Simulation summary

| compound | space group | case | method | result |
|---|---|---|---|---|
| Be<sub>35</sub>FeSe<sub>36</sub> | P1 | - | r2SCAN meta-GGA | mass density 4.02 g/cm^3; E<sub>compound</sub> − E<sub>competing</sub> phases 108 meV atom⁻¹; cohesive energy E<sub>c</sub> 3.99 eV per atom |
| In7GaSb8 | F-43m | - | HSE06 with spin-orbit coupling | energy gap E<sub>g</sub> from HSE06 with spin-orbit interaction 0.19 eV; signed inversion gap at the HSE06 level (positive if normal, negative if inverted) 0.19 eV |
| eta-CFe<sub>3</sub>W<sub>3</sub> | - | - | r2SCAN meta-GGA | compression modulus 254 GPa |
| Zr3NbC4 | R-3m | dilute Cu solute | r2SCAN meta-GGA | dissolution energy of copper 2.30 eV; Cu solution enthalpy at saturation 2.30 eV; relaxation volume of the Cu solute 9.7 Å3; ΔH<sub>sol</sub>(saturation) − ΔH<sub>sol</sub>(elemental reference) 0.00 eV |
| manganese(II,III) oxide | I4<sub>1</sub>/amd | - | r2SCAN+U, with faces that a learned potential relaxed and DFT didn't | formation energy of a 5 nm nanoparticle from MLIP-relaxed slabs (no DFT relaxation) -1.945 eV per atom |
| NaO<sub>2</sub>Tb | R-3m | - | r2SCAN meta-GGA | heat of formation -3.05 eV per atom |
| Cd<sub>2</sub>Se<sub>4</sub>Sn | I-4 | - | r2SCAN+rVV10 | heat of formation -0.59 eV per atom |
| (100) Dy<sub>2</sub>MgSi<sub>2</sub> surface | P4/mbm | - | r2SCAN meta-GGA | work function φ 3.89 eV |
| Sr3Zr2O7 | I4/mmm | - | r2SCAN meta-GGA | mass density 5.16 g/cm^3; E<sub>compound</sub> − E<sub>competing</sub> phases 37 meV atom⁻¹; cohesive energy E<sub>c</sub> 6.51 eV per atom |
| Te<sub>3</sub>Zr<sub>2</sub> | R-3 | - | r2SCAN meta-GGA | shear modulus μ 36 GPa; Young's modulus 89 GPa |
| (210) CuPdZn<sub>3</sub> surface | Pnma | - | r2SCAN meta-GGA | work function φ 4.74 eV |
| (100) ordered ZnSe<sub>0.5</sub>S<sub>0.5</sub> surface | P-4m2 | - | r2SCAN+rVV10 | semilocal electron affinity χ = E<sub>vac</sub> − E<sub>C</sub> 3.90 eV; semilocal ionisation potential IP = E<sub>vac</sub> − E<sub>V</sub> 6.06 eV |